First-principles data

DFT-r2SCAN gives tetragonal ScIr4Ga3 in P4/mmm a distance between the nearest iridium and gallium atoms of 2.60 angstrom and a distance between the nearest scandium and iridium atoms of 2.72 angstrom.